Q: What does r2SCAN+rVV10 give for TlScO₂ (101̄7) (space group R3̄m) (remark: perhaps lowered by a distortion)?
A: The E_surf is 0.5 J/m2.

Q: What does r2SCAN give for the (110) surface of AlN (space group F-43m)?
A: The E_surf is 2.5 J/m2.

Task: estimate the PBEsol result for TaNi₂Be (101̄0) (space group P6₃/mmc) (without spin polarization).
Answer: E_surf 2.8 J/m2

Q: What does r2SCAN give for the (010) surface of Ti15Sn4WO40 (space group P1) (remark: may be polar)?
A: The E_surf is 1.1 J/m2.